First-principles data

Compound  Space group  Method  Enthalpy of formation [eV atom⁻¹]
NiBe2Al4  Cmcm  r²SCAN  -0.1
MnFeNi6  I4/mmm  r²SCAN  -0.2
Mg4B7F  P-3m1  r²SCAN  -0.6
Th4TiGe4MoN14  P1  HSE06  -1.0